DFT results

With HSE06 + spin-orbit coupling, we obtain for GaAs0.4375P0.5625/Ge on Ge(110) (remark: this method failed a lab check: barrier for electrons) an electron barrier from the first layer into the second of -0.202 eV.
Calculations on PbHf0.5Ge0.5O3/YScO3 on a (001) PbHf0.5Ge0.5O3 substrate with a dielectric-dependent hybrid + spin-orbit coupling (remark: this method failed a lab check: barrier for electrons) yield an electron barrier from the first layer into the second of 2.531 eV.
With HSE06 + spin-orbit coupling, we obtain for In0.375Al0.625As0.5625Sb0.4375/In0.75Ga0.25As on InAs0.5625P0.4375(001) an electron barrier from the first layer into the second of -0.977 eV, a hole barrier from the first layer into the second of 0.100 eV, a calculated first layer's gap of 1.266 eV and a calculated second layer's gap of 0.389 eV.
With a dielectric-dependent hybrid + spin-orbit coupling, we obtain for β-(Al0.75In0.25)2O3/β-(Al0.25Ga0.75)2O3 on a (001) β-Ga2O3 substrate an electron barrier from the first layer into the second of -0.394 eV, a calculated first layer's gap of 6.107 eV and a calculated second layer's gap of 5.391 eV.
With a dielectric-dependent hybrid + spin-orbit coupling, we obtain for SrSn0.25Ti0.75O3/NaTaO3 on a (001) SrTiO3 substrate (remark: this method failed a lab check: barrier for electrons) an electron barrier from the first layer into the second of 0.256 eV.
With HSE06 + spin-orbit coupling, we obtain for In0.625Ga0.375As0.4375P0.5625/In0.6875Al0.0625Ga0.25P on a (001) InP substrate an electron barrier from the first layer into the second of 0.254 eV, a hole barrier from the first layer into the second of 0.180 eV, a calculated first layer's gap of 1.007 eV and a calculated second layer's gap of 1.441 eV.
With HSE06 + spin-orbit coupling, we obtain for AlGaP (56.25% Al)/AlP on a (110) AlP substrate an electron barrier from the first layer into the second of -0.260 eV, a hole barrier from the first layer into the second of 0.277 eV, a calculated first layer's gap of 2.233 eV and a calculated second layer's gap of 2.250 eV.
Calculations on In0.1875Al0.8125As0.1875Sb0.8125/InAlSb (43.75% In) on a (001) In0.1875Ga0.8125Sb substrate with HSE06 + spin-orbit coupling yield an electron barrier from the first layer into the second of 0.027 eV, a hole barrier from the first layer into the second of -0.243 eV, a calculated first layer's gap of 1.397 eV and a calculated second layer's gap of 1.181 eV.
Calculations on AlGaN (43.75% Al)/InGaN (6.25% In) on a (0001) GaN substrate with HSE06 + spin-orbit coupling yield an electron barrier from the first layer into the second of -0.667 eV, a calculated first layer's gap of 4.003 eV and a calculated second layer's gap of 2.962 eV.
Calculations on InAs/InAs0.8125P0.1875 on In0.9375Ga0.0625As(110) with HSE06 + spin-orbit coupling yield an electron barrier from the first layer into the second of 0.062 eV, a hole barrier from the first layer into the second of 0.084 eV, a calculated first layer's gap of 0.318 eV and a calculated second layer's gap of 0.464 eV.
With HSE06 + spin-orbit coupling, we obtain for CdSSe (37.5% Se)/HgZnSe (43.75% Hg) on a (001) Hg0.4375Zn0.5625Se substrate an electron barrier from the first layer into the second of -0.249 eV, a hole barrier from the first layer into the second of -0.488 eV, a calculated first layer's gap of 1.732 eV and a calculated second layer's gap of 0.996 eV.
Calculations on InGaSb (6.25% In)/InAsSb (31.25% Sb) on a (001) InAs0.6875Sb0.3125 substrate with HSE06 + spin-orbit coupling (remark: a layer has next to no gap) yield an electron barrier from the first layer into the second of -0.629 eV, a hole barrier from the first layer into the second of 0.337 eV and a calculated first layer's gap of 0.296 eV.
With HSE06 + spin-orbit coupling, we obtain for InGaP (25% In)/Ge on a (110) Ge substrate (remark: this method failed a lab check: barrier for electrons) an electron barrier from the first layer into the second of -0.232 eV.
With HSE06 + spin-orbit coupling, we obtain for AlN/Al0.4375Ga0.5625N on GaN(0001) an electron barrier from the first layer into the second of -0.857 eV, a calculated first layer's gap of 5.080 eV and a calculated second layer's gap of 4.003 eV.
Calculations on Al0.375Ga0.625As/GaAs0.5P0.5 on GaAs(001) with HSE06 + spin-orbit coupling yield an electron barrier from the first layer into the second of -0.008 eV, a hole barrier from the first layer into the second of -0.070 eV, a calculated first layer's gap of 1.812 eV and a calculated second layer's gap of 1.734 eV.
With HSE06 + spin-orbit coupling, we obtain for In0.0625Al0.9375As/Al0.6875Ga0.3125As on GaAs(001) an electron barrier from the first layer into the second of 0.150 eV, a hole barrier from the first layer into the second of -0.119 eV, a calculated first layer's gap of 1.923 eV and a calculated second layer's gap of 1.954 eV.